Simulation summary

Formula  Symmetry  Case  Theory  Result
BiSr3O6  #148  substitutional Ba impurity at the Sr site (site 2 of 2), dopant: Ba, 16.7%  r²SCAN  density of states within about 0.4 eV of the Fermi level 1.059 states/eV per atom
triiron carbide (Fe3C)  #182  neutral C vacancy, 24 atoms/cell  GGA-PBEsol  density of states within about 0.4 eV of the Fermi level 0.901 states/eV per atom; spin polarisation near the Fermi level -27.75 %; net spin moment of the cell 33.53 μB; largest spin moment on one atom 2.092 μB
ZnPt14V  #123  substitutional Ni impurity at the Pt site (site 1 of 5), 1 in every 28 substituted  HISS  density of states within about 0.4 eV of the Fermi level 0.495 states/eV per atom; spin polarisation near the Fermi level -25.36 %; net spin moment of the cell 6.09 μB; largest spin moment on one atom 1.849 μB
B2 RuAl  Pm-3m  -  HSE12s  density of states within about 0.4 eV of the Fermi level 0.562 states/eV per atom
WTa  #129  substitutional Pb impurity at the Ta site, 1 in every 16 substituted  HSE  density of states within about 0.4 eV of the Fermi level 0.565 states/eV per atom
Zr3Sc2N4  #164  substitutional In impurity at the Sc site, 1 in every 8 substituted  GGA-PBEsol  density of states within about 0.4 eV of the Fermi level 0.395 states/eV per atom
MoWSi2  #99  substitutional Hf impurity at the Mo site, 1 in every 8 substituted  HSE12s  density of states within about 0.4 eV of the Fermi level 0.272 states/eV per atom
Al2ZnCu2  #13  substitutional Ga impurity at the Zn site, 1 in every 6 substituted  HISS  density of states within about 0.4 eV of the Fermi level 0.176 states/eV per atom